Simulation summary

Q: What does ωB97M-V//ωB97X-D3(BJ) give for the gas-phase ion-pair formation e⁻ + Ta(allyl)Cl4 → TaCl4⁻ + allyl⁺ + e⁻ (remark: not checked against measurements; far from the other functionals; a ground state's spin is unsure)?
A: The thermodynamic threshold energy at 0 K is 7.93 eV.

Q: What does DD-PBE0 give for Cl on O's site in amorphous Ga-Zn oxide (Ga:Zn = 2:1) (at an O site originally bonded to Ga at 1.84 Å, Ga at 1.88 Å, Zn at 1.96 Å, Fermi level at the conduction band minimum, against ½Cl2 and ½O2) (remark: a learned potential made the glass; not checked against measurements; one site in one model; includes a lasting rearrangement of the glass)?
A: The E_f (q = -1) is 2.42 eV.